## TbIr2B2 [Fddd]
r2SCAN results
bulk modulus K: 211 GPa

## monoclinic Sr2PdGaN [P21/m]
r2SCAN results
C46: 4.9 GPa

## monoclinic C17H16HgO2S2 [P21]
r2SCAN+rVV10 results
electron effective mass: 5.70 m₀

## Pt5GaSn [P4/mmm]
r2SCAN results
spectral extent of optical hyperbolicity: 0.00 eV
mean imaginary part of the interband dielectric function from 800 to 2500 nm: 39

## tetragonal Sr2AgCuSe2F2 [P-4m2]
r2SCAN results
m_e* (DOS): 0.30 m₀
effective density of states for electrons at T = 300 K: 4.2e+18 cm⁻³
energy of the next conduction band above the lowest one: 1.59 eV
hole effective mass m_h*: 1.1 m₀
DOS effective mass m*_DOS (holes): 4.0 m₀
N_v at 300 K: 2e+20 cm⁻³

## monoclinic KAg2InF6 [P21/c]
r2SCAN shifted to the HSE06 gap results
refractive index at 589 nm nearly normal to the ab plane: 1.56
RI at 589 nm (along b): 1.57
589 nm refractive index along an indicatrix axis inclined at 5° to a: 1.57

## LiMnUSe4 [Imma]
r2SCAN+rVV10 results
ΔH_f: -1.2 eV atom⁻¹

## YAg(SeO4)2 [R-3]
r2SCAN results
C11: 60.7 GPa
C12: 40.8 GPa
C13: 25.4 GPa
C33: 47.4 GPa
C44: 21.8 GPa
C14: 2.2 GPa

## CsKFeBr4 [P-1]
HSE06 results
calculated bandgap energy: 3.6 eV

## orthorhombic MnAu5Zn6 [Immm]
r2SCAN results
remark: metallic, and in good metals electrons carry most of the heat
ratio of bulk modulus to shear modulus: 4.36
longitudinal sound velocity: 3.54 km s⁻¹
speed of sound (transverse waves): 1.48 km s⁻¹
Debye velocity: 1.68 km s⁻¹
Debye characteristic temperature: 200 K
amorphous limit of the lattice thermal conductivity: 0.58 W/m·K

## orthorhombic Zr6CCl14 [Cmce]
r2SCAN results
rigidity modulus: 16.7 GPa
Young's modulus (Y): 40.8 GPa
Poisson's ratio (μ): 0.22
crystal density: 3.35 g cm⁻³
K: 23.8 GPa
universal anisotropy index A^U: 0.63

## orthorhombic TiV2Pd [Ama2]
r2SCAN results
volume scaling exponent of the magnetic moment: 4.34
K: 148 GPa